compound; space group; system; theory; remark; energy of formation [eV]
WMn2; Fd-3m; neutral W vacancy, 24-atom cell, W-rich; SevenNet-0 (machine-learned potential); -; 3.16
RhNiZn2; P4/mmm; neutral Ni-on-Zn antisite, 32-atom cell, from the pure elements; DFT-PBEsol; -; 1.15
orthorhombic Ti2Rh; Cmcm; V(Ti)^× center (next to 6 Rh and 8 Ti), 36-site supercell, μ_Ti at the Ti-rich limit; DFT-r2SCAN; -; 2.54
KYIn2Cl6; R3; neutral In vacancy (site 2 of 2), 30-atom cell, from the pure elements; DFT-r2SCAN; -; 1.10
orthorhombic Ba2Se3; Cmc21; Se(i)^× center, 30-site supercell, μ_Se at the Se-rich limit; PBEsol+D3(BJ); doubtful: it includes the strain energy of another functional's geometry; -0.60
tetragonal Ca2LaAlN; P4/mmm; La(Al)^× center, 30-site supercell, all Δμ = 0 relative to the elemental phases; DFT-r2SCAN; -; 2.41
cubic PtGeTe; P213; Ge(i)^× center, 24-site supercell, all Δμ = 0 relative to the elemental phases; r2SCAN+SOC; doubtful: it includes the strain energy of another functional's geometry; 3.56
Ti2CoNi2Si10; R-3m; neutral Si vacancy (next to 3 Ni, 6 Si and 1 Ti), 45-atom cell, from the pure elements; DFT-HSE06; doubtful: it includes the strain energy of another functional's geometry; 1.87